compound	space group	theory	density-of-states mass of the electrons [mₑ]	density-of-states mass of the holes [mₑ]
BaGaAlSe4	P4/nbm	r2SCAN+rVV10, without spin-orbit coupling, at 300 K	0.35	2.93
BaCdFP	P4/nmm, #129	r2SCAN+rVV10, without spin-orbit coupling, at 300 K	0.39	2.74